1. CsHSO4 (space group P21/c), Rb substituting for Cs, 1 in 4: r2SCAN cell length a 8.104 Å, cell length b 5.740 Å, unit-cell parameter c 10.93 Å, average distance from the dopant site to its 12 nearest neighbors 3.233 Å, lattice volume change on a per-atom basis -2.717 %
2. SnSi2CGe2(010) surface (space group No. 44), 5.8 Å slab: LDA electronic density of states near the Fermi level (within about 0.2 eV) 0.336 states/eV per atom
3. InGa2SbAs2(11-20) surface (space group No. 156), 8.6 Å slab: HSE06 electron affinity (EA) 3.73 eV
4. GaAlSe3 (space group No. 8): PBEsol average volume per atom 22.1 Å³/atom
5. In2SeS(100) surface (space group No. 31), 4.1 Å slab: PBE0@PBE calculated energy band gap 2.48 eV
6. WMoS4 (space group No. 164), neutral native Mo interstitial, 48-site supercell, all Δμ = 0 relative to the elemental phases: optB86b-vdW (remark: doubtful: it includes the strain energy of another functional's geometry) ΔEf 2.66 eV
7. delta′-dititanium nitride(110) surface, 7.3 Å slab: PBEsol work function Φ 3.36 eV
8. MgZn5O6 (space group P3m1), neutral Zn interstitial, 36-atom cell, from the pure elements: PBE ΔEf 3.38 eV
9. W3TaMo2B2P2 (space group No. 6): TPSS (remark: doubtful: it includes the strain energy of another functional's geometry) energy relative to the composition-weighted average of W3Mo3B2P2 and W3Ta3B2P2 in their Amm2 forms 9.048 meV/atom
10. MgCdHgTe3 (space group C222): PBE+D3(BJ) (remark: doubtful: it includes the strain energy of another functional's geometry) formation energy from the elements -0.42 eV/atom
11. Al2InGa3Sb6 (space group Cm), (010) surface, 6.6 Å film: LDA (remark: doubtful: the gap is so narrow that the bands may be crossed or inverted) calculated minimum direct energy gap 0.396 eV
12. WSSe (space group No. 164), nanosheet, 4 monolayers: PBE+D3(BJ) mean NN distance 2.453 Å, thickness d from the bottommost to the topmost atom 22.07 Å, average interlayer spacing 6.286 Å